According to r2SCAN on HSE06 geometries, the N–Ga complex (N_i–Ga_Al) in wurtzite AlN (charge +2, spin 1/2, about C1 symmetry, nucleus: N with 1 N at 1.18 Å and 2 Al at 1.95 to 2.00 Å, part of the defect, 1.18 Å from the atom with the most spin) (remark: in a test radical the isotropic part was over 25% off the all-electron value) has an isotropic hyperfine parameter A_iso of ¹⁴N of 6.93 MHz and a dipolar hyperfine coupling T of ¹⁴N (A∥ = A_iso + 2T) of 16.2 MHz.
According to PBEsol on HSE06 geometries, the C–C complex (C_N–C_N) in c-BN (charge +1, spin 1/2, about C2v symmetry, nucleus: N with 4 B at 1.54 to 1.57 Å, 2.43 Å from the atom with the most spin, mean of 2 alike) has an isotropic hyperfine parameter A_iso of ¹⁴N of 5.99 MHz, a dipolar hyperfine coupling T of ¹⁴N (A∥ = A_iso + 2T) of 3.39 MHz, a ¹⁴N NQCC of 0.12 MHz and an atomic spin population (Voronoi partitioning) of 0.056 electrons.
At the DD-PBE0 on HSE06 geometries level, the Ge–Ca complex (Ge_Ga–Ca_Ga) in hexagonal GaN (charge +1, spin 1/2, about C1 symmetry, nucleus: N with 3 Ga at 1.96 to 1.98 Å and 1 Ca at 2.25 Å, with the most spin) shows an isotropic hyperfine parameter A_iso of ¹⁴N of 25.6 MHz, a dipolar hyperfine coupling T of ¹⁴N (A∥ = A_iso + 2T) of 34.2 MHz, a ¹⁴N NQCC of 3.59 MHz and an atomic spin population (Voronoi partitioning) of 0.721 electrons.
According to HSE06, the Si–Mg complex (Si_N–Mg_Si) in β-Si3N4 in P63/m, no. 176 (charge 0, spin 1/2, on the N site with 3 Si at a mean 1.73 Å, about Cs symmetry, nucleus: N with 3 Si at 1.72 to 1.74 Å, 3.68 Å from the atom with the most spin, mean of 2 alike) has an isotropic hyperfine parameter A_iso of ¹⁴N of 9.17 MHz, a dipolar hyperfine coupling T of ¹⁴N (A∥ = A_iso + 2T) of 1.09 MHz, a ¹⁴N NQCC of -2.20 MHz, a η_EFG of 0.14, an atomic spin population (Voronoi partitioning) of 0.020 electrons and a Ns↑ − Ns↓ in the atom's PAW sphere of 0.003 electrons.